Calculations on O-deficient, La-doped monoclinic HfO$_{2}$ (P21/c), 6.25% of cation sites holding La and 1.56% of O sites empty for charge neutrality (fully relaxed, single Hf$_{30}$La$_{2}$O$_{63}$ SQS) with PBEsol (remark: not checked against measurements) yield a shortest pseudocubic lattice parameter of 5.121 angstrom, a middle pseudocubic lattice parameter of 5.217 angstrom and a long-axis lattice parameter of the pseudocubic cell of 5.286 angstrom.
Calculations on ZrO$_{2}$:Ba (Pca2₁, 3.12% cation-site substitution, 1.56% of O sites vacant for charge balance) (-1% biaxial strain relative to the polar phase's (111) plane, lowest-energy orientation for this phase, one Zr$_{31}$BaO$_{63}$ SQS cell) with r²SCAN (remark: not checked against measurements) yield a shortest pseudocubic lattice parameter of 5.056 angstrom, a middle pseudocubic lattice parameter of 5.105 angstrom and a long-axis lattice parameter of the pseudocubic cell of 5.283 angstrom.
Calculations on tetragonal (P42/nmc) Hf0.5Zr0.5O2 with Cd on 6.25% of the cation sites and compensating vacancies on 3.12% of the O sites (stress-free, one quasi-random Hf15Zr15Cd2O62 cell) with HSE06 (remark: not checked against measurements; the tetragonal cell is distorted, and is tetragonal only on average) yield a shortest pseudocubic lattice parameter of 5.102 angstrom, a middle pseudocubic lattice parameter of 5.105 angstrom and a long-axis lattice parameter of the pseudocubic cell of 5.160 angstrom.
With HSE06, we obtain for tetragonal (P42/nmc) ZrO2 with Sc on 12.5% of the cation sites and F on 6.25% of the anion sites (stress-free, one quasi-random Zr28Sc4O60F4 cell) (remark: not checked against measurements; the tetragonal cell is distorted, and is tetragonal only on average) a shortest pseudocubic lattice parameter of 5.089 angstrom, a middle pseudocubic lattice parameter of 5.092 angstrom and a long-axis lattice parameter of the pseudocubic cell of 5.229 angstrom.